Calculated properties

1. interstitial O in a stack of amorphous HfO2 and amorphous SiO2 between TiN(001) electrodes with 1.7 more O per nm², 9.4 Å from the electrode's outer plane at interface 1 (with the amorphous HfO2) and 2.8 Å from the boundary between the oxides, in the amorphous HfO2, 8.6×10¹³ per cm²: LAK (remark: one site in one model; includes another atom's leaving its site; the charge is unsure) defect charge q for the Fermi level at that of the electrode -2 e
2. substitutional H at the O site in an amorphous HfO2 stack between TiN(001) electrodes, site in the amorphous HfO2 film with 3 Hf bonds, 8.3 Å from the electrode's outermost plane at interface 1, 8.6×10¹³ cm⁻²: LAK (remark: one site in one model) defect charge q for the Fermi level at that of the electrode 1 e, Bader charge transfer from defect to electrode, in electrons gained by the electrode 0.44, net Bader charge of the H atom -0.61 e